Cu5Si (space group #155) by r2SCAN meta-GGA → bulk modulus B0 167 GPa
Cu2Sn (space group P4/nmm) by r2SCAN+rVV10 → bulk modulus B0 111 GPa
Cu5Sn2Te7 (space group C2) by r2SCAN+rVV10 → bulk modulus B0 57 GPa
TbBiO2Cl2 (space group #99) by r2SCAN+rVV10 → bulk modulus B0 85 GPa
Na4OBr2 (space group I4/mmm) by r2SCAN+rVV10 → bulk modulus B0 30 GPa
Ti6ZnGa (space group P-6m2) by r2SCAN meta-GGA → bulk modulus B0 111 GPa
beta-Sr2SiO4 (space group #14) by r2SCAN meta-GGA → bulk modulus B0 92 GPa
CaGeN (space group #129) by r2SCAN meta-GGA → bulk modulus B0 89 GPa
Ni2Cu (space group #139) by r2SCAN meta-GGA → bulk modulus B0 198 GPa
LiMgSb (space group #216) by r2SCAN meta-GGA → bulk modulus B0 42 GPa
Nb2MnFe3 (space group P63/mmc) by DFT (PBEsol) → bulk modulus B0 244 GPa
Mn2SiO4 (space group Pnma) by r2SCAN meta-GGA → bulk modulus B0 130 GPa [experimental value: bulk modulus = 128 GPa (298 K, isothermal)]
YCrB4 (space group #55) by DFT (PBEsol) → bulk modulus B0 222 GPa
CuAu6Al2 (space group Fmmm) by r2SCAN+rVV10 → bulk modulus B0 155 GPa
SrLaNiRuO6 (space group Pc) by r2SCAN meta-GGA → bulk modulus B0 162 GPa
BaAgSn3 (space group #107) by r2SCAN+rVV10 → bulk modulus B0 53 GPa
TiMn2Al5 (space group #139) by r2SCAN meta-GGA → bulk modulus B0 112 GPa
Si2Te (space group #63) by r2SCAN meta-GGA → bulk modulus B0 29 GPa
ScZr2Sb (space group P42/mmc) by r2SCAN meta-GGA → bulk modulus B0 96 GPa
ordered Sr0.5Ca0.5Sn (space group #51) by r2SCAN meta-GGA → bulk modulus B0 38 GPa
Gd3Pd6Al2 (space group #229) by r2SCAN meta-GGA → bulk modulus B0 104 GPa
CaPtGa4 (space group #63) by r2SCAN+rVV10 → bulk modulus B0 85 GPa
AuSnSb (space group #198), treated as non-magnetic by r2SCAN+rVV10 → bulk modulus B0 84 GPa
ScPt7 (space group #225) by r2SCAN meta-GGA → bulk modulus B0 242 GPa